Calculated properties

Compound, Space group, Functional, Volumetric mass density [g/cm³], Average nearest-neighbour interatomic distance [Å], Unit-cell edge length a [Å], b-axis length [Å], c-axis lattice parameter [Å], Average distance from the S site to its 5 nearest neighbors [Å], experimental value
triclinic PbSnS2, P-1, r2SCAN+rVV10, 6.455, 2.646, 7.365, 7.508, 8.356, 2.898, "PbSnS2 (teallite, Pnma): density 6.36 g/cm³ (measured specific gravity)"